First-principles data

monoclinic hafnium oxide, Sc-F pair (Sc<sub>Hf</sub>–F<sub>i</sub>)
functional: PBE0
remark: the host may rearrange around Sc_Hf–F_i(-1); Sc_Hf–F_i can rearrange into a lower defect
transition level ε(-/2-) measured from the VBM: 2.00 eV